DFT results

Ga3AlAs4 [#8], +0.5% biaxial strain in the (001) plane by DFT-PBEsol → longest distance from Ga to its first shell of neighbours 2.460 Å, strain normal to the (001) plane -0.373 %
BaCd2Sb2 [#164] by WC (remark: doubtful) → density of states within about 0.2 eV of the Fermi level 0.048 states/eV per atom
Bi3SbS6 [#166] by PBE+D3(BJ) → volume 25.0 Å³ per atom
ScIn2GaO6 [R3], +3% biaxial strain in the (0001) plane by DFT-PBE (remark: doubtful) → energy relative to the unstrained cell 21.08 meV/atom
SnSi2O6 [#5] by WC → mean electron mass 0.61 electron masses
TaWO4 [#113], -1.5% uniaxial strain along [100] by DFT-r2SCAN → lattice constant c 5.707 Å, density 10.32 g/cm³, mean distance to the nearest neighbour 1.992 Å, shortest distance from O to its first shell of neighbours 1.939 Å, longest distance from O to its first shell of neighbours 2.105 Å, mean transverse strain 0.608 %
Fe8Co7Ni [P4/mmm], at 3 GPa by DFT-PBE → volume 11.3 Å³ per atom
Sb3AsSe3 [#160], +2.4% uniaxial strain along [1-100] by DFT-HSE06 → computed smallest direct gap 1.788 eV
MgO [F-43m] by DFT-PBE → computed smallest direct gap 3.625 eV [experiment: MgO (rock salt, Fm-3m): band gap 7.7 eV]
Ni6SiSe2 [#107] by PET-OMat-S (machine-learned potential) → energy of formation -0.32 eV per atom
InBAsSb [#160] by DFT-PBEsol → volume 22.7 Å³ per atom
Ga3P2As [#156], +0.8% biaxial strain in the (0001) plane by DFT-PBEsol → computed band gap 1.09 eV
La4TiCAs4 [#187] by PET-OMat-S (machine-learned potential) → bulk modulus 49 GPa
CuAu-type InGaAs2 by SevenNet-0 (machine-learned potential) (remark: without LO-TO splitting) → top optical phonon 216 cm⁻¹
ReMoS2Te2 [#156], +0.8% biaxial strain in the (0001) plane by DFT (LDA) → computed band gap 0.00 eV
PtSeTe [#156] by r²SCAN+rVV10 → elastic constant C13 35.74 GPa, elastic constant C33 44.24 GPa, elastic constant C44 31.04 GPa, Poisson's ratio (Hill average) 0.253, longitudinal speed of sound in a polycrystal 3.251 km/s, transverse speed of sound in a polycrystal 1.870 km/s
HfWS3Se [P3m1] by DFT-HSE06 → computed band gap 0.00 eV
ScInN2 [#160] by DFT-PBE → elastic Debye temperature 406.9 K
MnGeS2 [#12], -0.5% biaxial strain in the (001) plane by DFT-PBE → volume 18.5 Å³ per atom
ZrPtSb2Cl2 [#10] by DFT-PBE → energy of formation -0.38 eV per atom
In3Ga3Al2P8 [#156] by DFT-PBE → mean electron mass 0.12 electron masses
CuGaSSe [#156], +1% biaxial strain in the (11-20) plane by PBE+D3 → density of states within about 0.2 eV of the Fermi level 0.272 states/eV per atom, mean Fermi velocity 2.369 10⁵ m/s
rock-salt CdTe [Fm-3m] by DFT-PBEsol → bulk modulus 65 GPa [experiment: bulk modulus 68.7 GPa (6-coordinate, high-pressure phase)]
WSTe [R3m], at 1 GPa by DFT (LDA) → hole mass (harmonic mean over directions) 0.765 m_e
Hf3ZrNb2N6 [#156], -3% biaxial strain in the (0001) plane by DFT-PBE → lattice constant a 3.100 Å, lattice constant c 16.04 Å, density 11.15 g/cm³, mean distance to the nearest neighbour 2.220 Å, shortest distance from Hf to its first shell of neighbours 2.209 Å, longest distance from Hf to its first shell of neighbours 2.250 Å
K2NaGaP2 [Ibam], -3% uniaxial strain along [010] by HSE06@PBE → computed band gap 2.08 eV
Zr3MnO8 [#42] by PBE+U → lattice constant a 6.796 Å, lattice constant b 7.544 Å, lattice constant c 10.45 Å
Pt4Se5Te3 [#156] by rev-vdW-DF2 → density of states within about 0.4 eV of the Fermi level 0.345 states/eV per atom
Ni by DFT-r2SCAN → net moment 0.74 μB per atom [experiment: saturation moment per atom 0.6 μB (bulk value)]
TiWAl2 [#47], +6.75% shear strain between [001] and [010] by DFT-r2SCAN → mean distance to the nearest neighbour 2.708 Å, shortest distance from Ti to its first shell of neighbours 2.731 Å, longest distance from Ti to its first shell of neighbours 2.916 Å
Hf2ZrCN2 [#164] by TPSS → density of states within about 0.2 eV of the Fermi level 0.272 states/eV per atom
LaNiSi [#109] by SevenNet-0 (machine-learned potential) → volume 20.4 Å³ per atom